Calculated properties

formula & symmetry & system & method & remark & result \\
\hline
trigonal hafnium titanium selenide Hf$_{2}$TiSe$_{6}$ & P$\bar{3}$m1 & - & PBE+D3(BJ) & - & arithmetic mean of the Voigt and Reuss shear moduli 27.69 GPa; VRH Young's modulus 66.55 GPa; c$_{11}$ 114.1 GPa; c$_{12}$ 21.97 GPa; c$_{13}$ 10.80 GPa; c$_{33}$ 49.38 GPa \\
GeSi5 & I-4m2 & - & DFT (PBEsol) & - & lowest q = 0 optical phonon frequency ν$_{opt}$ (minus sign if imaginary) 107.4 1/cm \\
hexagonal hafnium rhodium germanide HfRhGe & P$\bar{6}$2m & biaxially strained by +3% in the (10$\bar{1}$0) plane & PET-OMat-S (machine-learned potential) & - & mean atomic volume 17.1 A^3/atom \\
hexagonal intermetallic VMnFe$_{4}$ & P$\bar{6}$m2 & - & DFT (PBE) & doubtful & average DOS within approximately ±0.4 eV of the Fermi level 1.315 states/eV per atom; near-E$_{F}$ spin polarization -1.68 %; largest atomic spin magnetic moment 2.932 Bohr magnetons \\